Computed values

| formula | space group | method | result |
|---|---|---|---|
| Ca3C3Te | P-6m2 | r2SCAN shifted to the HSE06 gap | refractive index at 589 nm (across c) 2.44; refractive index at 589 nm (along c) 3.38 |
| C6H8CaN2O8S2 | P-1 | r2SCAN+rVV10 shifted to the HSE06 gap | refractive index at 589 nm (at 17° from a) 1.57; refractive index at 589 nm (at 37° from c) 1.96; refractive index at 589 nm (at 58° from c) 2.15 |
| C6H12Ga4O18P6 | P-1 | r2SCAN+rVV10 shifted to the HSE06 gap | refractive index at 589 nm (at 31° from a) 1.63; refractive index at 589 nm (at 25° from b) 1.64; refractive index at 589 nm (at 39° from c) 1.65 |
| NiMgP2O7 | P2_1/c | r2SCAN+U shifted to the HSE06 gap | refractive index at 589 nm (perpendicular to the ab plane) 1.66; refractive index at 589 nm (along a) 1.67; refractive index at 589 nm (along b) 1.68 |
| C24H26N4S2 | P-1 | r2SCAN+rVV10 shifted to the HSE06 gap | refractive index at 589 nm (at 48° from c) 1.61; refractive index at 589 nm (at 44° from c) 1.99; refractive index at 589 nm (at 43° from a) 2.65 |
| NpCu2CeO2S2 | P4mm | r2SCAN shifted to the HSE06 gap | refractive index at 589 nm (across c) 2.77; refractive index at 589 nm (along c) 2.60 |
| AgBa3SbO6 | R-3c | r2SCAN shifted to the HSE06 gap | refractive index at 589 nm (across c) 1.98; refractive index at 589 nm (along c) 2.03 |
| Hg3S2 | Fdd2 | r2SCAN+rVV10 shifted to the HSE06 gap | refractive index at 589 nm (along a) 3.45; refractive index at 589 nm (along b) 3.28; refractive index at 589 nm (along c) 3.04 |